DFT results

* LiRuAs (P4/nmm): isotropic Eliashberg theory in PBEsol isotropic Eliashberg Tc 0.0 K